Computed values

According to DD-r²SCANH, Ge substituting for V (site 1 of 2) in BaV2O6 (C222) (1 in 6) (remark: doubtful) has a computed largest energy gap near the Fermi level of 3.322 eV.
According to GW (G₀W₀@r²SCAN), ordered Hf$_{0.75}$Zr$_{0.25}$O$_{2}$ (Pm, #6) has a computed largest energy gap near the Fermi level of 4.691 eV and a computed energy gap between occupied and unoccupied states of 4.691 eV.
At the HSEsol level, a Cu-for-Cd substitution in Mg$_{2}$CdZnO$_{4}$ (I$\bar{4}$2m, #121) (1 in every 8 substituted) (remark: doubtful) shows a computed largest energy gap near the Fermi level of 2.716 eV.
According to CAM-B3LYP, Li substituting for Ag in Ag2SeO4 (Fddd) (1 in 8) has a computed largest energy gap near the Fermi level of 5.411 eV and a computed energy gap between occupied and unoccupied states of 5.411 eV.
At the M08-HX level, Te substituting for Se (next to 1 Ga) in LaGaSe2 (Pm) (12.5% Te) (remark: doubtful: differences from other cells or methods may come from unequal k-meshes, smearings or other settings) shows a computed largest energy gap near the Fermi level of 3.004 eV and a computed energy gap between occupied and unoccupied states of 3.004 eV.
At the HSE06+D3(BJ) level, a Te-for-I substitution in ordered TiCl$_{1.5}$I$_{1.5}$ (P$\bar{6}$2m, #189) (1 in every 9 substituted) (remark: doubtful) shows a computed largest energy gap near the Fermi level of 0.366 eV.
At the HSE level, a neutral native Sc interstitial in Ba2ScRuO6 (Fm-3m, no. 225) (simulation box of 30 atoms) (remark: not the ground state; doubtful) shows a computed largest energy gap near the Fermi level of 0.923 eV.
According to HSE, a Lu-for-Sb substitution in SnSb$_{2}$Te$_{4}$ (R$\bar{3}$m, #166) (1 in every 8 substituted) has a computed largest energy gap near the Fermi level of 0.872 eV and a computed energy gap between occupied and unoccupied states of 0.872 eV.
According to B3LYP, neutral antisite Te on the Cd sublattice (next to 2 Se and 2 Te) in Cd$_{2}$Hg$_{2}$SeTe$_{3}$ (Amm2, #38) (calculated in a cell of 32 atoms) has a computed largest energy gap near the Fermi level of 0.996 eV, a computed energy gap between occupied and unoccupied states of 0.996 eV, a total magnetization of the cell of 1.998 Bohr magnetons and a maximum local spin moment of 0.831 Bohr magnetons.
At the HSE level, a vanadium-for-Mo substitution in alpha-molybdic oxide (12.5% V doping) (remark: doubtful: the run may have ended in a false, metastable or unconverged electronic or spin state) shows a computed largest energy gap near the Fermi level of 0.693 eV, a computed energy gap between occupied and unoccupied states of 0.000 eV, a total magnetization of the cell of 0.500 Bohr magnetons and a maximum local spin moment of 0.473 Bohr magnetons. Experimentally, undoped MoO3 (Pnma) has a band gap of 2.9 eV (direct).
At the HSE level, a neutral Na vacancy (site 1 of 2) in Na2AgSbCl6 (R3) (40-atom cell) shows a computed largest energy gap near the Fermi level of 3.031 eV and a computed energy gap between occupied and unoccupied states of 0.000 eV.
According to optB88-vdW, Sn substituting for Mg in zinc-blende MgSe (F-43m) (1 in 27) has a computed largest energy gap near the Fermi level of 1.142 eV and a computed energy gap between occupied and unoccupied states of 1.142 eV. Measurements on undoped MgSe (zinc blende, F-43m) find a band gap of 4.05 eV (300 K).
At the r²SCAN level, a neutral native P interstitial in In$_{7}$GaP$_{4}$As$_{4}$ (Pmm2, #25) (calculated in a cell of 32 atoms) shows a computed largest energy gap near the Fermi level of 0.350 eV and a computed energy gap between occupied and unoccupied states of 0.350 eV.
According to HSE, a neutral native As interstitial in Ga$_{3}$Al$_{3}$As$_{2}$Sb$_{4}$ (Pmm2, #25) (calculated in a cell of 24 atoms) has a computed largest energy gap near the Fermi level of 0.249 eV and a computed energy gap between occupied and unoccupied states of 0.000 eV.
At the HSE level, a N-for-O substitution (3-fold site) in BaHfV$_{2}$O$_{8}$ (P$\bar{3}$m1, #164) (12.5% N doping) shows a computed largest energy gap near the Fermi level of 1.769 eV, a computed energy gap between occupied and unoccupied states of 1.241 eV, a total magnetization of the cell of 1 Bohr magnetons and a maximum local spin moment of 0.561 Bohr magnetons.
At the HSE level, H substituting for O (5-fold site) in orthorhombic CaTiO3 (Pnma) (1 in 24) shows a computed largest energy gap near the Fermi level of 3.934 eV and a computed energy gap between occupied and unoccupied states of 0.000 eV. As measured, undoped CaTiO3 (Pnma) has a band gap of 3.6 eV (approximate).